Simulation summary

1. trigonal ordered Hf0.6Ti0.4Se1.4Te0.6 (No. 156): r2SCAN+D3(BJ) electronic DOS in a window of about ±0.4 eV centered on the Fermi energy 0.300 states/eV per atom
2. rhombohedral intermetallic MgScAu4Zn2 (No. 160), R3m order with 50% unlike pairs: r²SCAN electronic DOS in a window of about ±0.4 eV centered on the Fermi energy 0.365 states/eV per atom, total energy minus that of the R-3m configuration in which 100% of pairs are unlike 32.24 meV/atom
3. triclinic C4N5Se3 (No. 2), on the lattice of C4N5S3: r²SCAN electronic DOS in a window of about ±0.4 eV centered on the Fermi energy 0.172 states/eV per atom
4. orthorhombic ordered Ag2In0.5Ga0.5 (No. 63), -1% biaxial strain in the (100) plane: PBEsol electronic DOS in a window of about ±0.4 eV centered on the Fermi energy 0.232 states/eV per atom, E(ε) − E(0) 1.977 meV/atom, average in-plane stress (tensile positive) -1.936 GPa
5. NbSeS (P-3m1), P-3m1 order with 25% unlike pairs: GFN1-xTB (tight binding) electronic DOS in a window of about ±0.4 eV centered on the Fermi energy 0.990 states/eV per atom
6. Mg2GdAu (I4/mmm): TASK electronic DOS in a window of about ±0.4 eV centered on the Fermi energy 0.271 states/eV per atom, largest on-site spin moment 7.115 μ_B
7. CuCo2Al3 (I4/mmm), +6.75% shear strain between [100] and [001]: HISS electronic DOS in a window of about ±0.4 eV centered on the Fermi energy 0.266 states/eV per atom, E(ε) − E(0) 23.74 meV/atom, shear stress 9.765 GPa
8. LuPo (R-3m): LDA electronic DOS in a window of about ±0.4 eV centered on the Fermi energy 0.624 states/eV per atom
9. tetragonal Ba3Mn2S6 (barium manganese sulfide) (No. 139), spins alternating (110) planes: PBEsol electronic DOS in a window of about ±0.4 eV centered on the Fermi energy 0.470 states/eV per atom, largest on-site spin moment 3.219 μ_B, energy referenced to the solution from a ferromagnetic initial guess 126.2 meV per Mn atom
10. tetragonal intermetallic RhCo3Ni2Ga6 (No. 139): mBEEF electronic DOS in a window of about ±0.4 eV centered on the Fermi energy 0.319 states/eV per atom, spin polarisation near the Fermi level 13.62 %, largest on-site spin moment 1.192 μ_B
11. rhombohedral Mg2Sc3MnS8 (magnesium scandium manganese sulfide) (No. 166), at 1 GPa: r²SCAN electronic DOS in a window of about ±0.4 eV centered on the Fermi energy 0.141 states/eV per atom, spin polarisation near the Fermi level 99.96 %, largest on-site spin moment 3.740 μ_B
12. Mn5B2 (C2/c), on the lattice of Mn5C2: HSE06 electronic DOS in a window of about ±0.4 eV centered on the Fermi energy 0.615 states/eV per atom
13. Hf5ZrC4N2 (C2/m): PBEsol electronic DOS in a window of about ±0.4 eV centered on the Fermi energy 0.171 states/eV per atom
14. trigonal ordered Sn0.375Si0.625C (No. 156), on the lattice of Ge3Si5C8: HSE06 electronic DOS in a window of about ±0.4 eV centered on the Fermi energy 0.159 states/eV per atom
15. trigonal TaWSn2S8 (tantalum tungsten tin sulfide) (No. 156): PBEsol electronic DOS in a window of about ±0.4 eV centered on the Fermi energy 0.245 states/eV per atom
16. tetragonal Cr2N4NbW4Zr (No. 107), -2.4% uniaxial strain along [001]: PBEsol electronic DOS in a window of about ±0.4 eV centered on the Fermi energy 0.364 states/eV per atom, E(ε) − E(0) 11.18 meV/atom, uniaxial tensile stress (negative in compression) -12.64 GPa